DFT results

With r2SCAN+rVV10, we obtain for monolayer SnSiSeTe adopting the SnS structure, with Si and Se located above Sn and Te (relaxed from a polar start) (remark: not checked against measurements; another form is lower than the polar one) an E_VBM referred to the vacuum level above, on the Γ–X path at 0.80 of its length from Γ of -5.370 eV and a conduction band minimum at Y relative to the top vacuum level of -4.344 eV.

Calculations on an α-In2Se3-type monolayer of AlInTe3 (Te-Al-Te-In-Te from the bottom) (the polar form is the one with its fourfold metal below, in the reversed form with its fourfold metal above, on the polar form's lattice) with DFT (LDA) (remark: not checked against measurements) yield a valence band edge referenced to the upper vacuum level of -4.827 eV and an E_CBM w.r.t. the vacuum above the top surface of -3.897 eV.

Calculations on 5-layer MoSe2 in AbA CaC BcB CaC AbA stacking (stacking order: bottom → top, anions: uppercase) with optB86b-vdW (remark: not checked against measurements) yield a valence band edge referenced to the upper vacuum level of -5.250 eV and an E_CBM w.r.t. the vacuum above the top surface of -4.317 eV.

Calculations on a parallel GaSe-type InS/ZrSe2 heterobilayer (InS on top) in AbC/BccB stacking (stacking written from the bottom layer up, anion sites capitalized, lattice mismatch fully accommodated by strain) with DFT (LDA) (remark: not checked against measurements) yield a valence band edge referenced to the upper vacuum level of -5.834 eV and an E_CBM w.r.t. the vacuum above the top surface of -5.430 eV.

With rev-vdW-DF2 with spin-orbit coupling, we obtain for a bilayer of GaSe-type Ga2SSe (S-Ga-Ga-Se from the bottom) on ZrS2 in AbC BccB stacking (stacking written from the bottom layer up, anion sites capitalized, lattice mismatch fully accommodated by strain) (remark: not checked against measurements) an E_VBM − E_vac (top-side vacuum, k at 0.14 of Γ→K) of -5.969 eV, a projected weight of the highest-energy valence band state on layer 1 from the bottom of 13 %, a projected weight of the highest-energy valence band state on layer 2 from the bottom of 87 %, a CBM energy at the M point referenced to the top-surface vacuum level of -5.188 eV, a share of the CBM partial charge density in layer 1 from the bottom of 99 % and a share of the CBM partial charge density in layer 2 from the bottom of 1 %.

With optB86b-vdW, we obtain for a bilayer of ZrSSe (S-Zr-Se from the bottom) in AbC BcA stacking (sites lettered from the bottom, anions in capitals) (remark: not checked against measurements) a valence band edge referenced to the upper vacuum level of -5.961 eV and an E_CBM w.r.t. the vacuum above the top surface of -5.480 eV.

Calculations on a bilayer of HfSSe (S-Hf-Se from the bottom) on HfSSe (Se-Hf-S from the bottom) in AcB CbA stacking (sites lettered from the bottom, anions in capitals) with DFT (LDA) (remark: not checked against measurements) yield a valence band edge referenced to the upper vacuum level of -5.795 eV and an E_CBM w.r.t. the vacuum above the top surface of -5.510 eV.

Calculations on 6L WSe2 with AbA-BcB-CaC-AbA-CaC-AbA stacking (stacking order: bottom → top, anions: uppercase) with r2SCAN+rVV10 (remark: not checked against measurements) yield a vacuum-aligned VBM at Γ (upper-side vacuum) of -5.086 eV, a projected weight of the highest-energy valence band state on layer 1 from the bottom of 1 %, a projected weight of the highest-energy valence band state on layer 2 from the bottom of 6 %, a projected weight of the highest-energy valence band state on layer 3 from the bottom of 24 %, a projected weight of the highest-energy valence band state on layer 4 from the bottom of 40 % and a projected weight of the highest-energy valence band state on layer 5 from the bottom of 24 %.